DFT results

With rev-vdW-DF2, we obtain for SiHCl<sub>3</sub> on Si-terminated NiSi<sub>2</sub>(111) (remark: this method missed its lab check on binding energies) a harmonic free energy of adsorption at 10 Pa (200 °C) of 0.80 eV, a harmonic free energy of adsorption at 10 Pa (300 °C) of 1.03 eV and a harmonic free energy of adsorption at 10 Pa (400 °C) of 1.26 eV.
Calculations on the aqueous oxidation of the Si-H bond of Si(SiH3)3-H (a cluster model of silicon) by H2O2 with HF (one-step oxidation mechanism, with 3 additional explicit waters, etchant as a preformed complex at 1 M) with r2SCAN-D4/SMD//B3LYP-D4 (remark: this method missed its lab check; B3LYP-D4 and ωB97M-V disagree, so the saddle may be misplaced) yield a Gibbs energy barrier at 25 °C (largest rise from the reactants or any minimum reached first) of 91.9 kJ/mol and a log10 of the Eyring rate per bond in s⁻¹ (25 °C, 1 mol/L of preassociated etchant) of -3.3.
With harmonic transition-state theory on RPBE//rev-vdW-DF2, we obtain for the reaction CH3CH* + O* → CH2CH* + OH* on Rh(111) a log10 of the forward rate constant in s⁻¹ (200 °C, per site at unit coverages) of -2.4, a log10 of the forward rate constant in s⁻¹ (300 °C, per site at unit coverages) of 0.2, a log10 of the forward rate constant in s⁻¹ (400 °C, per site at unit coverages) of 2.1 and a log10 of the backward rate constant in s⁻¹ (300 °C, per site at unit coverages) of 3.9.
With r2SCAN, we obtain for cobalt substituting for aluminum in CuAl (#12) (4i Wyckoff site of Al, closest atom Cu at a distance of 2.43 Å, unit cell with β = 125°) a relaxation volume (240-site supercell) of -2.9 Å³, a distance from the defect atom to the nearest Cu atom of 2.47 Å, a Bader charge of the Co defect atom of -0.18 e and a local magnetic moment of the Co defect atom along the cell's of 1.79 μB.
Calculations on atomic Cl adsorbed on α-cristobalite SiO2(101) with 4.9 F per nm² (coverage 0.61 per nm²) with r2SCAN+rVV10 yield a deformation energy of the surface of 0.01 eV, an interaction energy of the deformed adsorbate and surface of -0.24 eV, a nonlocal dispersion term of the adsorption energy of -0.11 eV and a zero-point energy change on adsorption of 0.01 eV.
Calculations on a free pair of neutral helium and mercury atoms (lowest-lying electronic state obtained) with scalar-relativistic r2SCAN yield an energy of the next electron configuration found above the lowest (0.1 Å apart) of 0.28 eV, an energy of the next electron configuration found above the lowest (0.125 Å apart) of 0.35 eV, an energy of the next electron configuration found above the lowest (0.15 Å apart) of 0.43 eV, an energy of the next electron configuration found above the lowest (0.2 Å apart) of 0.51 eV, an energy of the next electron configuration found above the lowest (0.25 Å apart) of 0.58 eV and an energy of the next electron configuration found above the lowest (0.3 Å apart) of 0.42 eV.
With r2SCAN, we obtain for Ag on Ru's site in amorphous Ru70Ta30 (mean over sites) (remark: not checked against measurements; a learned potential made the glass) a substitution energy (against bulk Ag and bulk Ru) of 1.56 eV.
With HSE06, we obtain for the Re_Zr substitutional defect in freestanding single-layer β-ZrNCl (remark: the spin is unsure; such sites, shapes and spins missed their lab check) a net spin moment (charge -1) of 0.0 μB.
Calculations on an S atom (in COS; bonded to C, and to Si of the surface) of reacted COS (inserted into a surface Si-Si bond) on 2×1-reconstructed Si(100) slab with both atoms of every dimer singly H-terminated (adsorption density 0.85 nm⁻²) with PBEsol ΔSCF on r2SCAN+rVV10 geometries (remark: its lab check passed, but had no case like this; other products may be lower) yield a core-level S 2p3/2 binding energy (from the vacuum level of the adsorbate-free surface, calibrated to one measured line) of 166.81 eV.
With rev-vdW-DF2//r2SCAN+rVV10, we obtain for the removal of one surface atom as SiF4(g) on initially bare Si0.5Ge0.5(100), with buckled dimers (p(2×2)), after adsorbing 8.2 F per nm² (surface unit cell of 1.23 nm²) (remark: not checked against measurements; a rebuilt layer, which a real surface needn't reach; an upper bound; one random arrangement of the alloy) a removal energy (at the easiest site found, with any ligands taken from the surface) of 1.47 eV.
With scalar-relativistic r2SCAN, we obtain for an isolated pair of neutral Te and Au atoms (lowest electronic state found) a highest occupied orbital energy (0.4 Å apart) of -3.90 eV, a highest occupied orbital energy (0.45 Å apart) of -2.85 eV, a highest occupied orbital energy (0.5 Å apart) of -2.62 eV, a highest occupied orbital energy (0.6 Å apart) of -3.41 eV, a highest occupied orbital energy (0.7 Å apart) of -2.52 eV and a highest occupied orbital energy (0.8 Å apart) of -1.77 eV.
Calculations on La<sub>2</sub>Ru<sub>3</sub>Ge<sub>5</sub> (#72) (geometry optimized at the r²SCAN level, axis convention c < a < b) with HSE06 yield a product ρλ of resistivity and mean free path (constant mean free path, along a) of 93.4 ×10⁻¹⁶ Ω m², a product ρλ of resistivity and mean free path (constant mean free path, along b) of 224 ×10⁻¹⁶ Ω m², a product ρλ of resistivity and mean free path (constant mean free path, along c) of 54.5 ×10⁻¹⁶ Ω m² and a product ρλ of resistivity and mean free path (constant mean free path, from the conductivity's mean over directions) of 89.5 ×10⁻¹⁶ Ω m².
With r2SCAN, we obtain for gold substituting for silicon in 4H-silicon carbide (Si(h) site, total magnetization 2 μ_B (q = -1) and 1 μ_B (q = -2)) (remark: from an extrapolated curve; such barriers missed their lab check, and real ones can be far lower) a classical capture barrier from the configuration-coordinate curves (electron capture at charge -1) of 0.31 eV.
With r2SCAN, we obtain for O on N's site next to interstitial H in wurtzite GaN (P63mc) (in its lowest form at each charge) (remark: the pair may not be bound; not checked against measurements) a lowest principal value of the elastic dipole (positive if it expands the crystal) (charge +2, Fermi level at the valence band top) of 3.4 eV, a middle principal value of the elastic dipole (positive if it expands the crystal) (charge +2, Fermi level at the valence band top) of 6.8 eV and a highest principal value of the elastic dipole (positive if it expands the crystal) (charge +2, Fermi level at the valence band top) of 11.2 eV.
Calculations on a freestanding ZrO<sub>2</sub> membrane with (111) faces and 4 cation layers, derived from the polar oIII polymorph (Pca2_1) (polar axis [001], adsorbed species: OH⁻ (positive face) and H⁺ (negative face), 1 each per 46 Å²) with r2SCAN+rVV10 (remark: not checked against measurements; sensitive to the arrangement of H; the k-mesh can miss a band edge) yield an ionisation energy (polarization's positive face) of 6.53 eV, an ionisation energy (polarization's negative face) of 6.19 eV, an electron affinity (polarization's positive face) of 2.42 eV, an electron affinity (polarization's negative face) of 2.08 eV and a calculated band gap (counting any surface states) of 4.1 eV.
Calculations on the gas-phase DEA pathway of Sb(SH)<sub>2</sub> with Sb(SH)⁻ as the ionic fragment and SH as the neutral fragment with r2SCAN-D4//ωB97X-D3(BJ) (remark: not checked against measurements) yield a thermochemical threshold energy at 0 K of 1.06 eV.
With ωB97M-V//ωB97X-D3(BJ), we obtain for the dipolar dissociation (DD) channel e⁻ + HONO → [OH]⁻ + [NO]⁺ + e⁻ (gas phase) (parent molecule: nitrous acid) (remark: not checked against measurements) a thermochemical threshold energy at 0 K of 9.70 eV.
Calculations on a free-standing (011) film of 8 cation layers cut from monoclinic (P21/c) HfO2 (with 3 HCl taken up on each face per 37 Å² cell) with one-shot HSE06 on r2SCAN+rVV10 orbitals and geometries (remark: not checked against measurements; some molecules are loosely bound and turn easily; sensitive to the arrangement of H; the k-mesh can miss a band edge) yield an electron affinity (from the bulk band edge, mean of both faces) of 3.75 eV.
Calculations on gaseous CFBrI2 (name: bromofluorodiiodomethane) with ωB97M-V//ωB97X-D3(BJ) yield a I 5p share of the orbital emptied by vertical ionization of 96 % and a root-mean-square radius of the orbital emptied by vertical ionization of 2.3 Å.
With rev-vdW-DF2, we obtain for the reaction Ta((CH3)3CN)(N(CH3)2)(NH2)* → Ta((CH3)3CN)(N(CH3)2)(NH)* + H* on N-terminated ε-TaN(10-11) (remark: this method missed its lab check) an activation barrier from the adsorbed reactant of 0.91 eV.
Calculations on GaAs (F-43m) (under a constant hydrostatic pressure of 4 GPa, in tension along [111], other stresses relaxed, stress and strain counted from the hydrostatic state) with r2SCAN yield a true tensile stress (at 1% tensile strain) of 1.56 GPa, a true tensile stress (at 2.5% tensile strain) of 3.85 GPa, a true tensile stress (at 5% tensile strain) of 7.44 GPa, a true tensile stress (at 7.5% tensile strain) of 10.6 GPa, a true tensile stress (at 10% tensile strain) of 13.5 GPa and a true tensile stress (at 12.5% tensile strain) of 15.7 GPa.
Calculations on (CH<sub>3</sub>)<sub>3</sub>CN adlayer on Si-terminated Mo<sub>5</sub>Si<sub>3</sub>(110) (1.68 nm² surface supercell) with rev-vdW-DF2 yield a work function (2.4 per nm²) of 3.63 eV, a mean Bader charge per adsorbate (2.4 per nm²) of -1.32 e, a work function (3.0 per nm²) of 3.48 eV, a mean Bader charge per adsorbate (3.0 per nm²) of -1.30 e, a work function (3.6 per nm²) of 3.18 eV and a mean Bader charge per adsorbate (3.6 per nm²) of -1.36 e.
With PBEsol, we obtain for HgIn (R-3m) (r2SCAN structure) a product ρλ of resistivity and mean free path (constant mean free path, along a) of 8.83 ×10⁻¹⁶ Ω m², a product ρλ of resistivity and mean free path (constant mean free path, along c) of 7.53 ×10⁻¹⁶ Ω m² and a product ρλ of resistivity and mean free path (constant mean free path, from the conductivity's mean over directions) of 8.35 ×10⁻¹⁶ Ω m².
With PBEsol (partly with r2SCAN force constants) + T-matrix and Boltzmann transport, we obtain for interstitial H in β-Si3N4 (P63/m) (charge -1, no free-carrier scattering, 1e20 defects/cm³, averaged over directions) (remark: the same calculation in r2SCAN missed its lab check on dopants that give free carriers; the defect's scattering is probably a little low; this method makes the pure crystal's conductivity far too high) a lattice thermal conductivity at 300 K (with only the defect's force-constant change, as if it had no mass) of 113 W/(m K).
Calculations on a Zn atom (bonded to 4 O; 3.82 Å from the defect) at an O vacancy (charge 0; the missing O was bonded to 1 In and 2 Zn; nearest metals Zn at 1.9 Å, In at 1.9 Å, Zn at 2.3 Å, Ga at 2.8 Å and Ga at 3.0 Å) in amorphous InGaZnO4 with HSE06 on r2SCAN geometries (remark: such values missed their lab check; a learned potential made the glass) yield a quadrupole coupling C_Q of ⁶⁷Zn of 22.1 MHz.
Calculations on HF on bare alpha-Al<sub>2</sub>O<sub>3</sub>(1-102) (coverage 0.82 per nm², reacted: split into F (on Al) and H (on O), 1 F-H bond opened) with r2SCAN+rVV10 yield a nonlocal dispersion term of the adsorption energy of -0.09 eV.
Calculations on an O atom (bonded to 1 Ga and 3 Zn; 3.41 Å from the defect) at an O vacancy holding one H (charge +1; as H on metal; the missing O was bonded to 2 In and 1 Ga; nearest metals Ga at 1.8 Å, In at 2.2 Å, In at 2.4 Å, Ga at 3.4 Å and Zn at 3.5 Å) in In-Ga-Zn oxide (amorphous, 3:1:2 metal atomic ratio) with HSE06 on r2SCAN geometries (remark: such values missed their lab check; a learned potential made the glass) yield a quadrupole coupling C_Q of ¹⁷O of 0.61 MHz.
Calculations on the reaction H2 → H* + H* on Co native oxide surface model: wurtzite CoO(0001), 5.7 OH/nm², all bridging (at a gas pressure of 10 Pa, in a 1.40 nm² simulation cell) with transition-state theory on optB88-vdW//r2SCAN+rVV10 (remark: r2SCAN+rVV10 missed its lab check on barriers; the product can fall back, so it assumes a further step that takes 1 s; this method nearly closes the oxide's gap; with estimated vibrations) yield a log10 of the net rate per site in s⁻¹, ignoring competing reactions (150 °C) of -9.0, a log10 of the net rate per site in s⁻¹, ignoring competing reactions (250 °C) of -9.2, a log10 of the net rate per site in s⁻¹, ignoring competing reactions (350 °C) of -9.4 and a log10 of the net rate per site in s⁻¹, ignoring competing reactions (450 °C) of -9.5.
Calculations on the gas-phase insertion IrCl(CO)3 + SiCl2 → Ir(SiCl3)(CO)3 with PW6B95-D3(BJ)//ωB97X-D3(BJ) (remark: the same calculation in ωB97M-V missed its lab check on transition metals' reaction enthalpies) yield a reaction enthalpy at 298 K of -211.2 kJ/mol.
With ωB97X-D3(BJ), we obtain for the gas-phase ligand exchange Pt(CH3)2(CO)2 + Si2H6 → PtH(CH3)(CO)2 + CH3SiH2SiH3 a Pt-H distance (new bond in the first product) of 1.60 Å, a Pt-H Mayer bond order (new bond in the first product) of 0.85, a Hirshfeld charge on the Pt in the first product of 0.19 e, a Si-C distance (new bond in the second product) of 1.88 Å, a Si-C Mayer bond order (new bond in the second product) of 1.11 and a Hirshfeld charge on the Si at the reaction site in the second product of 0.23 e.
Calculations on gaseous VI3 (name: vanadium triiodide) with ωB97X-D3(BJ) yield a zero-point energy of 0.060 eV.
With PBEsol, we obtain for Mn_3/ML-WS<sub>2</sub> (ML = monolayer) (unreacted adsorbed state) (remark: the same calculation in r2SCAN+rVV10 missed its lab check; its magnetic state differs between methods) an energy of the heaped or upright form less the flat-lying form of -0.52 eV.